First-principles data

Cs3La3O8Pu (R-3m) by DFT-r2SCAN -> hole effective mass in the ab plane 5.0 m₀, c-axis hole mass mh,c 34 m₀